{"compound": "GaSb (gallium(III) antimonide)", "system": "W_Ga center, 1 × 10^20 defects per cm^3, each with charge +1 and 2 unpaired electrons, no phonon scattering by free carriers", "method": "r²SCAN + T-matrix and Boltzmann transport", "remark": "this method missed its lab check on dopants that give free carriers; the defect's scattering is probably a little low; leaves out scattering by the defect's spin or reorientation", "reduction of the lattice thermal conductivity at 300 K [%]": 47, "added thermal resistivity at 300 K [m K/kW]": 24}
{"compound": "3C-carborundum", "space_group": "F-43m", "system": "Li_C center, net charge +1, 2 unpaired e⁻, Li relaxes off-site to a V-Li_i-like complex, 1E20 defects/cc, no scattering by free electrons or holes", "method": "PBEsol (partly with r²SCAN force constants) + T-matrix and Boltzmann transport", "remark": "the same calculation in r2SCAN missed its lab check on dopants that give free carriers; the defect's scattering is probably a little low; leaves out scattering by the defect's spin or reorientation; may not be converged in the phonon mesh; from a small supercell, whose images affect the defect strongly; rough, as an atom is too loosely held to be harmonic; sensitive to a small gap between the defect's levels", "reduction of the lattice thermal conductivity at 300 K [%]": 84, "added thermal resistivity at 300 K [m K/kW]": 11}